First-principles data

## AgPTe3 in C2/m, No. 12
PET-OMat-S (machine-learned potential) results
frequency of the highest optical mode at Γ in the computed cell: 326.2 cm^-1

## K8TiPbO8 in P1, No. 1
DFT-PBEsol results
mean bond length at the Ti site for 4-fold coordination: 1.839 angstrom

## GaAl2SbAs2(11-20) surface in P3m1, No. 156, 4.2 Å film
rev-vdW-DF2 results
electron affinity (EA): 3.82 eV

## BeCd2SSe2 in Imm2, (010) surface, 6.1 Å film
PET-OMat-S (machine-learned potential) results
specific surface energy: 0.36 J/m²

## HfZrC2 in P4/mmm, No. 123
AM05 results
DOS within ~0.2 eV of EF: 0.144 states/eV per atom

## NbMoSSe3 in P3m1, No. 156
PBE+D3(BJ) results
remark: doubtful
DOS within ~0.4 eV of EF: 0.412 states/eV per atom

## MgZnS2(11-20) surface in R3m, No. 160, 5.8 Å film
HSE06@PBE results
calculated smallest direct gap: 3.922 eV

## Fe2Co in Fmmm, No. 69
DFT (r2SCAN) results
DOS within ~0.2 eV of EF: 0.423 states/eV per atom
average vF: 5.518 10⁵ m/s
spin polarization P close to the Fermi level: -37.00 %
largest on-site spin moment: 2.755 μB

## Hf2ZrS3Se3 in Cm, No. 8, two-dimensional crystal, 2 layers
HSE06@PBE results
valence band maximum below the vacuum level: 6.21 eV

## Pt2SSe3 in Pm
r2SCAN+rVV10 results
remark: doubtful: the average over energy may be far from the value at the Fermi level itself, and can even change the other way
DOS within ~0.4 eV of EF: 0.158 states/eV per atom

## TaS2, indium atom occupying a tantalum lattice site in a sheet, 8.33% In
DFT-PBE results
geometric thickness (center to center of the outermost atoms): 3.062 angstrom
average distance from the dopant site to its 6 nearest neighbors: 2.597 angstrom
areal strain based on area per atom: 2.961 %

## GeSc2SeTe3(010) surface in Imm2, No. 44, 8.7 Å film
DFT-PBEsol results
valence band maximum below the vacuum level: 4.50 eV

## PbSO3 in P21/m, (010) surface, 10.8 Å film
DFT (LDA) results
valence band maximum below the vacuum level: 6.05 eV

## HfSnSe4 in C2, No. 5
DFT-PBEsol results
remark: doubtful
harmonic average of the effective mass of holes over crystal directions: 0.623 m0

## chalcopyrite CuGaS2 in I-42d, neutral Cu interstitial, 32-atom cell, from the pure elements
PET-OMat-S (machine-learned potential) results
defect formation enthalpy ΔHf: 1.97 eV

## Ni2In3 in P-3m1, No. 164
DFT-PBEsol results
DOS within ~0.2 eV of EF: 0.333 states/eV per atom